| Formula | Space group | Functional | Result |
|---|---|---|---|
| SrCaTl14 | P4mm | PBEsol | mean linear thermal expansion at 300 K in the full quasi-harmonic approximation by PBEsol 42.7 10⁻⁶/K; share of the other modes' expansion at 300 K that stiffening modes cancel, by PBEsol 0.0 %; adiabatic warming under pressure at 300 K by PBEsol 18.7 K/GPa |
| cubic La3ScO | Pm-3m, #221 | PBEsol | mean linear thermal expansion at 300 K in the full quasi-harmonic approximation by PBEsol 10.5 10⁻⁶/K; share of the positive part of the expansion at 300 K that modes with a negative Grüneisen parameter cancel, by PBEsol 0.0 %; absolute value of the change of pressure for each kelvin at fixed volume and 300 K by PBEsol 1.83 MPa/K |
| hexagonal Zr5Pb3As | P6_3/mcm, #193 | PBEsol | mean linear thermal expansion at 300 K in the full quasi-harmonic approximation by PBEsol 10.4 10⁻⁶/K; share of the other modes' expansion at 300 K that stiffening modes cancel, by PBEsol 0.0 % |
| cubic Ca4MgRh6Sb6 | Im-3m, #229 | PBEsol | mean linear thermal expansion at 300 K in the full quasi-harmonic approximation by PBEsol 12.0 10⁻⁶/K; share of the other modes' expansion at 300 K that stiffening modes cancel, by PBEsol 0.0 % |